Calculated properties

formula	symmetry	system	theory	result
AgHg2InTe4	I-42m	neutral Hg vacancy	r2SCAN+rVV10	change of the net moment by a vacancy 0.00 μB
BaTe3	P-421m	-	r2SCANh	net magnetic moment 0.00 μB per atom
cubic nickel orthotitanate (Ni₂TiO₄)	Fd3̄m	(100) face	r2SCAN+U	surface energy 1.55 J/m²
orthorhombic LaLuSe₃	Cmcm	-	r2SCAN+rVV10	density 6.93 g/cm³; energy above competing phases -10 meV/atom; cohesive energy 5.63 eV/atom
rhombohedral erbium oxyfluoride (ErOF)	R3̄m	-	r²SCAN	volume 12.6 Å³ per atom
triclinic Bi₃Nb₁₂VO₃₆(001)	P1	-	r²SCAN	surface energy 0.85 J/m²
tetragonal Sc₃S₄	I4/mmm	-	r²SCAN	bulk modulus 89 GPa
CdAlSbTe	Pca21	-	HSE	theoretical band gap 1.91 eV